Task: estimate the DFT (PBEsol) result for BaYLiSe3 (Cmcm).
Answer: average volume per atom 26 A^3/atom

Q: What does DFT (r2SCAN) give for 87R-carborundum (R3m, No. 160) (+1.5% uniaxial strain along [1-100])?
A: The E_strain is 3.546 meV atom⁻¹ and the stress along the uniaxial loading direction (positive for tension) is 7.309 GPa.

Task: estimate the PET-OMat-S (machine-learned potential) result for lanthanum platinum tin silicide (LaPtSn2Si) (I4mm, No. 107) (on the lattice of LaPtGe2Si).
Answer: K0 176 GPa

Task: estimate the AM05 result for ordered GeS0.2Te0.8 (R-3m, No. 166).
Answer: formation energy -0.1 eV/atom

Task: estimate the mBEEF result for Sr12Ag2TlIn intermetallic (Cmmm, No. 65).
Answer: density of states within about 0.4 eV of the Fermi energy 0.875 states/eV per atom

Task: estimate the DFT (r2SCAN) result for chromium nickel arsenide (CrNi6As) (P4/mmm, No. 123) (on the lattice of CrNi6Sb) (remark: doubtful).
Answer: magnetic moment 0.8 μ_B/atom

Q: What does MACE-MPA-0 (machine-learned potential) give for PtS (platinum monosulfide) (P42/m, No. 84)?
A: The formation energy is -0.4 eV/atom.
As measured, PtS (cooperite, P42/mmc) has a formation enthalpy of -81.6 kJ/mol, or -0.423 eV/atom.

Q: What does PET-OMat-S (machine-learned potential) give for TaAu5 (P4/mmm) (-0.75% uniaxial strain along [100])?
A: The average volume per atom is 18 A^3/atom.

Task: estimate the DFT (r2SCAN) result for GeCu3O4 (Pc, No. 7) (remark: doubtful: it includes the strain energy of another functional's geometry).
Answer: formation energy -0.9 eV/atom

Q: What does hybrid DFT (HSE06) give for titanium niobium tungsten carbide (TiNb2WC4) (R3m, No. 160)?
A: The average volume per atom is 11 A^3/atom.

Q: What does r2SCAN+rVV10 give for O1-nickel(IV) oxide (+0.8% uniaxial strain along [1-100]) (remark: doubtful)?
A: The direction-averaged hole mass mh (harmonic mean) is 3.207 m_e.

Q: What does PET-MAD-S 1.6+D3(BJ) (machine-learned potential) give for MgZnSe2 (P-6m2) (+3% uniaxial strain along [0001])?
A: The average volume per atom is 23 A^3/atom.

Task: estimate the r2SCAN+D3(BJ) result for MgCu2F12 (P-4m2) (remark: doubtful).
Answer: me* 0.75 m_e

Task: estimate the SevenNet-l3i5 (machine-learned potential) result for HgZn5Se4Te2 (P31m, No. 157).
Answer: formation energy -0.5 eV/atom

Task: estimate the HSE06+D3(BJ) result for YHBrI (P-3m1, No. 164).
Answer: calculated direct band gap 4.185 eV and direction-averaged hole mass mh (harmonic mean) 1.319 m_e

Task: estimate the DFT (r2SCAN) result for NiGe2 (nickel digermanide) (C2/m, No. 12).
Answer: shortest bond length from Ni to its first coordination sphere 2.407 angstrom and largest Ni–ligand distance in the first coordination shell 2.607 angstrom

Q: What does BEEF-vdW give for Ge6Se5Te (C2/m, No. 12)?
A: The formation energy is -0.2 eV/atom.

Q: What does DFT (PBEsol) give for InAl5SbAs5 (Pmm2, No. 25)?
A: The longitudinal wave speed cL in a polycrystal is 5.170 km s⁻¹, the shear sound speed (polycrystalline) is 2.869 km s⁻¹ and the elastic Debye temperature θD is 326.7 K.

Task: estimate the MACE-MPA-0 (machine-learned potential) result for Co4Pd intermetallic (R-3m, No. 166).
Answer: Voigt–Reuss–Hill shear modulus 92.85 GPa, modulus of elasticity (Hill average) 238.6 GPa, C11 335.0 GPa, C12 133.3 GPa, C13 93.21 GPa and C33 353.8 GPa

Q: What does TM give for Lu2InGa (P4/mmm)?
A: The calculated bandgap is 0.0 eV.

Task: estimate the DFT (PBEsol) result for V8CrMo3 intermetallic (C2/m, No. 12).
Answer: average volume per atom 13 A^3/atom

Task: estimate the PBEsol+DMFT result for Ba2RuAu intermetallic (R3m, No. 160).
Answer: max. long-lived d moment (PM state) 0.215 μ_B, largest instantaneous d-shell moment m_inst 1.398 μ_B and quasiparticle mass renormalization 1.107

Task: estimate the DFT (r2SCAN) result for W3Mo3Ni2 (P4mm) (+4.5% shear strain between [001] and [110]).
Answer: density of states within about 0.2 eV of the Fermi energy 0.774 states/eV per atom, E_strain 13.59 meV atom⁻¹ and τ_shear 6.671 GPa

Q: What does DFT (PBEsol) give for strontium iridium platinum silicide (Sr2IrPtSi2) (P-4m2, No. 115) (+3.6% shear strain between [100] and [001])?
A: The calculated bandgap is 0.0 eV.